According to RPBE//rev-vdW-DF2, the reaction Ru(EtCp)(dmpd)* → Ru(cyclo[C(CH2CH3)CCHCHCH])(dmpd)* + H* on Ru(10-15) precovered with 1.2 dmpd per nm² (1.69 nm² cell, dmpd: 2,4-dimethylpentadienyl) (remark: the reactant is unbound in this method, so this means little) has an activation energy from the adsorbed reactant of 0.37 eV.
At the optB88-vdW//rev-vdW-DF2 level, the breakup of surface-bound SiH(CH3)3 into adsorbed SiH(CH3)2 and CH3 fragments on the (110) face of molybdenum already carrying 4.5 N(CH3)2 per square nanometer (supercell area of 1.12 nm²) (remark: the same calculation in rev-vdW-DF2 missed its lab check on clean surfaces' barriers; the layer rearranges into a higher form than its reference, and a lower one may exist; the barrier may be too low, as DFT didn't follow the whole path) shows an activation energy from the adsorbed reactant of 2.02 eV and an energy of the activated complex relative to the reactant in the gas phase of 1.53 eV.